Cs2AgTlCl4F2 (space group I4/mmm) | r2SCAN+SOC (remark: doubtful: the cell and its end members may not have kept one structure) | ΔE_mix vs. Fm-3m Cs2AgTlF6 and Fm-3m Cs2AgTlCl6: 29.39 meV per atom